Computed values

[harmonic transition-state theory on r2SCAN+rVV10//rev-vdW-DF2] surface decomposition of HCO* to CH* + O* on the Si termination of TiSi2(111) in the C54 phase (remark: the same calculation in rev-vdW-DF2 missed its lab check on barriers; the surface itself rearranges; no saddle, as the path falls straight to the products): log10(k_f/s⁻¹) at 200 °C = 9.1, log10(k_f/s⁻¹) at 300 °C = 9.8, log10(k_f/s⁻¹) at 400 °C = 10.3, lg(k_rev/s⁻¹) at 300 °C, site-normalised, unit coverages = -3.2
[harmonic transition-state theory on rev-vdW-DF2] Al(N(CH3)2)* → Al* + N(CH3)2* on Al/Sc-terminated Al3Sc(111) (remark: this method missed its lab check on barriers): log10(k_f/s⁻¹) at 200 °C = 7.4, log10(k_f/s⁻¹) at 300 °C = 8.3, log10(k_f/s⁻¹) at 400 °C = 8.9, lg(k_rev/s⁻¹) at 300 °C, site-normalised, unit coverages = 9.4
[harmonic transition-state theory on rev-vdW-DF2] dissociation of SiCl4* into SiCl3* and Cl* on the Si-terminated HfSi(210) surface (lattice parameters b < c < a) (remark: this method missed its lab check on barriers; the saddle is mainly another motion than the bond's breaking): log10(k_f/s⁻¹) at 200 °C = 10.1, log10(k_f/s⁻¹) at 300 °C = 10.5, log10(k_f/s⁻¹) at 400 °C = 10.8, lg(k_rev/s⁻¹) at 300 °C, site-normalised, unit coverages = -9.4, common logarithm of the reaction probability per molecule striking the surface from the gas at 300 °C = -0.4
[harmonic transition-state theory on optB88-vdW//rev-vdW-DF2] cyclo[CH(SiCl)CHCHCHCH]* ⟶ (Cp)* + SiCl* on NbSi2(10-12) with Si termination (remark: the same calculation in rev-vdW-DF2 missed its lab check on barriers; the barrier may be too low, as DFT didn't follow the whole path): log10(k_f/s⁻¹) at 200 °C = 8.7, log10(k_f/s⁻¹) at 300 °C = 9.6, log10(k_f/s⁻¹) at 400 °C = 10.3, lg(k_rev/s⁻¹) at 300 °C, site-normalised, unit coverages = 6.0
[harmonic transition-state theory on RPBE//rev-vdW-DF2] splitting of chemisorbed BBB into adsorbed B2 and a boron adatom on Si-terminated MoSi2(112) with the tetragonal structure (remark: the saddle has no imaginary mode on a rigid slab; the surface itself rearranges; the barrier may be too low, as DFT didn't follow the whole path): log10(k_f/s⁻¹) at 200 °C = 0.9, log10(k_f/s⁻¹) at 300 °C = 3.0, log10(k_f/s⁻¹) at 400 °C = 4.4
[harmonic transition-state theory on RPBE//rev-vdW-DF2] the reaction Ni(dmap)* + O* → Ni(CH3N(CH2)CH2CH(CH3)O)* + OH* on Ni(111), dmap: 1-dimethylamino-2-propoxide: log10(k_f/s⁻¹) at 200 °C, per site at unit coverages = -2.5, log10(k_f/s⁻¹) at 300 °C, per site at unit coverages = 0.2, log10(k_f/s⁻¹) at 400 °C, per site at unit coverages = 2.2, lg(k_rev/s⁻¹) at 300 °C, site-normalised, unit coverages = 5.5
[harmonic transition-state theory on rev-vdW-DF2] reaction H2* → 2 H* on Si-terminated MnP-type RhSi(011) (axes b < a < c) (remark: this method missed its lab check on barriers; DFT didn't follow the whole path): log10(k_f/s⁻¹) at 200 °C = 8.6, log10(k_f/s⁻¹) at 300 °C = 8.8, log10(k_f/s⁻¹) at 400 °C = 9.0, lg(k_rev/s⁻¹) at 300 °C, site-normalised, unit coverages = 7.7, common logarithm of the reaction probability per molecule striking the surface from the gas at 300 °C = -2.9
[harmonic transition-state theory on rev-vdW-DF2] elementary step CH2C(O)CHC(C)O* + * → CH2C(O)CHCC* + O* on Ru(10-11) (remark: this method missed its lab check on barriers): log10(k_f/s⁻¹) at 200 °C = 3.8, log10(k_f/s⁻¹) at 300 °C = 5.5, log10(k_f/s⁻¹) at 400 °C = 6.7, lg(k_rev/s⁻¹) at 300 °C, site-normalised, unit coverages = -1.7